First-principles data

## InPd₇, film with its surfaces parallel to the (100) planes, about 8 Å thick, with Cd for the outermost In
HISS results
DOS near EF (about ±0.2 eV): 0.588 states/eV per atom